First-principles data

crystal	symmetry	theory	result
monoclinic KDyW2O8	-	DFT (r2SCAN)	atomic volume 13 Å³/atom
La4Pt3Ag	Pmm2	DFT (r2SCAN)	reflectance dip wavelength 510 nm; reflectivity at the dip wavelength 40 %
C7H7NO2S	P21/c	r2SCAN+rVV10	formation energy -0.1 eV per atom
Li3YSc2Te6	C2/m	r2SCAN shifted to the HSE06 gap+SOC	refractive index n for 589 nm light polarised normal to (001) 3.22; index of refraction for b-polarized light (589 nm) 3.76; refractive index for 589 nm light polarised parallel to the a-axis 3.77
NbWAl6	P4/mmm	DFT (r2SCAN)	colour parameter L* 76; a* value 3; CIE b* -5; C* (CIELAB color) 5
Ni3CuC	Pm-3m	DFT (r2SCAN)	colour parameter L* 80; a* value -10; CIE b* 14; C* (CIELAB color) 17
BaRh2In9	P6/mmm	DFT (r2SCAN)	formation energy -0.5 eV per atom
Pt2SbS6	C2/m	r2SCAN+rVV10	principal EFG component Vzz at the Sb site 8.04 ×10²¹ V/m²; asymmetry parameter of the electric field gradient at Sb 0.19; size of the Sb NMR quadrupolar coupling CQ 106 MHz; maximum antimony nuclear quadrupole resonance (NQR) frequency 31.4 MHz